With N12, we obtain for Bi substituting for Sb (4-fold site) in Ca₂InRh₄Sb₃ in #21 (1-in-9 replacement) a density of states within about 0.4 eV of the Fermi level of 0.619 states/eV per atom. With PBEsol, we obtain for Hf substituting for Ti in In₅Ti₂ in #127 (1-in-8 replacement) a density of states within about 0.4 eV of the Fermi level of 0.654 states/eV per atom. Calculations on the neutral Hf vacancy (14-fold site) in FeGe₂Hf₆ in #157 (27-atom supercell, referenced to the pure elements) with TM (remark: doubtful: it includes the strain energy of another functional's geometry) yield a defect formation energy of 3.17 eV. With r2SCAN, we obtain for neutral P on the Si site in PSiTe₂Y₄ in #10 (32-atom simulation cell) a density of states within about 0.4 eV of the Fermi level of 0.304 states/eV per atom. Calculations on the (110) surface of BaGeP2 in I-42d (20.3 Å film) with r2SCAN yield an ionization energy of 3.84 eV. With r2SCAN+SOC, we obtain for neutral In on the Bi site in Bi₂InTi₅ in #15 (32-atom supercell, referenced to the pure elements) (remark: doubtful: it includes the strain energy of another functional's geometry) a defect formation energy of 0.06 eV. With HSE06, we obtain for a neutral In self-interstitial in Al₅As₆In in #146 (24-atom supercell, referenced to the pure elements) (remark: doubtful: it includes the strain energy of another functional's geometry) a defect formation energy of 3.96 eV. Calculations on Al₇Co₃Ni₂Pt₂ in #10 with r2SCAN yield a density of states within about 0.4 eV of the Fermi level of 0.270 states/eV per atom, a spin polarisation near the Fermi level of 11.26 %, a largest spin moment on one atom of 1.181 μB and an energy of mixing from Pt2Ni5Al7 and Pt2Co5Al7 in the P2/m structure of -6.129 meV/atom. Calculations on As₆Sc₅Ti(010) in #12 (17.0 Å thick) with r2SCAN yield a surface energy of 1.41 J/m2. Calculations on MoPd₇ in #69 with PBEsol (remark: doubtful: it relaxed to a cell whose proportions differ from the given one's by over 8%) yield a density of states within about 0.4 eV of the Fermi level of 1.004 states/eV per atom. Calculations on a thin (11-20)-oriented layer of CuFeSb (thickness of about 8 Å, with substitution of the outermost Cu by Ag) with PBEsol yield a density of states within about 0.2 eV of the Fermi level of 0.605 states/eV per atom, a spin polarisation near the Fermi level of -16.21 % and a largest spin moment on one atom of 2.504 μB. With MS-PBEl, we obtain for Ag₂Si₂Y in #139 a density of states within about 0.4 eV of the Fermi level of 0.224 states/eV per atom. Calculations on the (001) surface of PtCu in I41/amd (3.8 Å film) with WC (remark: doubtful: it includes the strain energy of another functional's geometry) yield a surface energy of 2.12 J/m2. Calculations on a neutral Se vacancy (next to 2 Hg and 2 Zn) in HgZn5Se3Te3 in Cm (36-atom cell) with r2SCAN yield a theoretical widest gap near the Fermi level of 1.187 eV and a theoretical gap between filled and empty levels of 1.187 eV. With r2SCAN, we obtain for Al₄Fe₅Ga in #123 (remark: doubtful: it relaxed to a cell whose proportions differ from the given one's by over 8%) a lowest optical phonon at the zone centre (negative if imaginary) of 65.23 cm⁻¹. With r2SCAN, we obtain for a neutral P self-interstitial in Al₂As₅Ga₄P in #1 (24-atom supercell, referenced to the pure elements) a defect formation energy of 3.30 eV. With r2SCAN+SOC, we obtain for BiK₂Na(10-10) in #194 (4.9 Å thick) (remark: doubtful: it includes the strain energy of another functional's geometry) a surface energy of 0.28 J/m2. With MACE-MPA-0 (machine-learned potential), we obtain for Bi₂O₆SbY₆ in #69 an energy of formation of -2.77 eV/atom. With HSE06, we obtain for Fe₈Si(101) in #139 (9.3 Å thick) a density of states within about 0.2 eV of the Fermi level of 0.349 states/eV per atom, a spin polarisation near the Fermi level of -33.37 % and a largest spin moment on one atom of 3.143 μB. With PBEsol, we obtain for Cd₆SeTe₅ in #23 a mean distance from Se to its 4 nearest neighbours of 2.685 Å. Calculations on Ni substituting for Co (6-fold site) in LaCo4B in P6/mmm (4.17% Ni) with PBEsol yield a lattice constant a of 5.058 Å, a lattice constant c of 6.734 Å, a mean distance from the doped site to its 6 nearest neighbours of 2.442 Å and a change in volume per atom of -0.007 %. Calculations on Cd₃S₄Se₂Zn₃ in #115 with LDA yield a theoretical widest gap near the Fermi level of 1.088 eV and a theoretical gap between filled and empty levels of 1.088 eV. With PBEsol, we obtain for Mg₅SSe₄ in #82 a mean electron mass of 0.20 m_e. Calculations on Zr substituting for Ti in Ti2NbIn in Fm-3m (1 in 16) with HSE06 yield a density of states within about 0.4 eV of the Fermi level of 0.718 states/eV per atom.